Calculated properties

When wurtzite magnesium selenide is calculated with AMSET without the carriers' screening of phonons (r2SCAN's bands fitted to HSE06's, with spin-orbit coupling), the ratio of POP to total scattering rate for electrons in the pristine crystal at T = 900 K is 95 %, the n-type power factor anisotropy at 900 K (AMSET, best-axis peak over worst-axis value at the same doping) is 1.0, the (S²σ)_max along the best-performing axis (n-type, T = 900 K, AMSET) is 3.8 μW/(cm K²), the σ (AMSET, ne = 10¹⁹ cm⁻³, T = 900 K) is 48 S/cm and the μn from AMSET at 900 K and 10¹⁹ electrons/cm³ is 30 cm² V⁻¹ s⁻¹.
We ran G0W0@r2SCAN on L12 PbPt3 (start: r²SCAN) and found that its quasiparticle residue ZF at the Fermi surface in G₀W₀ starting from r2SCAN is 0.70, its G0W0/r2SCAN relative band narrowing at EF is 3 % and its G0W0 occupied bandwidth (r2SCAN starting point) is 8.30 eV.
We ran r2SCAN meta-GGA on ordered Mg0.2Cd0.8O (I-4) and found that its highest principal lattice thermal conductivity (LTC) at room temperature from an r2SCAN phonon BTE calculation is 8.32 W/mK.
When RuTa4 (R-3m) (spin-orbit: if heavy) is calculated with the Boltzmann equation for a metal (r2SCAN, scaled by Ziman's formula, with PBEsol's spin-orbit correction), the r2SCAN Ziman electron-phonon resistivity at 77 K, SOC-corrected where applicable is 2.04 μΩ·cm.
When Sc5Si2Sb2 (Cmce) is calculated with r2SCAN meta-GGA, the cell volume per atom is 22 Å^3/atom.
When tin(IV) sulfide (SnS2) (Fdd2) is calculated with r2SCAN meta-GGA, the calculated density is 3.15 g/cm3, the signed distance to the hull of all other phases (positive above) is 80 meV/atom and the energy of cohesion is 3.47 eV/atom. In the lab, SnS2 (P-3m1) shows a cohesive energy of 3.49 eV per atom (heats of formation). In the lab, SnS2 (berndtite, P-3m1) shows a density of 4.5 g/cm³ (synthetic).
We ran r2SCAN meta-GGA on Cu2AlBS4 (I-4) and found that its bulk elastic modulus is 103 GPa.
When face-centered cubic iridium is calculated with r2SCAN, quasi-harmonic to first order, the r²SCAN orientation-averaged coefficient of linear thermal expansion at room temperature is 6.41 ×10⁻⁶ K⁻¹, the r²SCAN mean coefficient of linear thermal expansion (CLTE) between 300 and 1000 K is 6.7 ×10⁻⁶ K⁻¹, the r2SCAN-calculated mean Grüneisen constant at room temperature is 2.51 and the r2SCAN thermal pressure coefficient at room temperature is 7.18 MPa/K. When it is measured, the linear thermal expansion coefficient is 6.5 10⁻⁶/K (fcc, 293 to 373 K) and the Grüneisen parameter is 1.97.
When PtSe2 (P-3m1) (temperature: 300) is calculated with Boltzmann equation in r2SCAN+rVV10 (remark: without scattering by electrons), the κl,avg at room temperature (r²SCAN) is 36.97 W/mK, the r2SCAN BTE phonon thermal conductivity κph in the direction of poorest heat conduction at room temperature is 2.98 W/mK and the κL anisotropy (max/min) at room temperature from the r²SCAN phonon BTE is 18.10. Measurements on it find a thermal conductivity of 40.42 W/(m K) (in the basal plane, 59 nm thick flake, from Eg mode, optothermal Raman).
We ran r2SCAN+rVV10 on Sb2S3 (P21/c) and found that its net magnetization is 0.0 μB per atom.
We ran r2SCAN, with independent particles on L12 ZrAl3 (Pm-3m) and found that its extinction coefficient k of the film at 193 nm is 2.85, its film refractive index at 193 nm is 1.15 and its film thickness required to reach an optical density of 3 at 193 nm is 39 nm.
We ran r2SCAN, with independent particles on Pd3LaH6 (R3) and found that its extinction coefficient k of the film at 248 nm is 1.68 and its film refractive index at 248 nm is 2.22.
We ran HSE06+D3 on BiSbTe3 (R3m) (remark: without spin-orbit coupling) and found that its computed Eg is 0.4 eV.
When Ge5Te6 (Pm) (temperature: 300) is calculated with Boltzmann equation in r2SCAN+rVV10, the mean relative phonon linewidth at room temperature (dispersion-corrected r2SCAN) is 3.5 % and the ratio of coherence conductivity κc to total lattice thermal conductivity κL at room temperature (BTE with the r2SCAN functional) is 8.72 %.
We ran r2SCAN+D4 on Zr3Te2 (I4/mmm) and found that its shear modulus G is 34 GPa and its modulus of elasticity in tension is 82 GPa.
We ran r2SCAN+rVV10 on Ag2SiTe2Se (Cmc21) (remark: without LO-TO splitting) and found that its maximum zone-center phonon frequency (no LO-TO splitting) is 383 1/cm.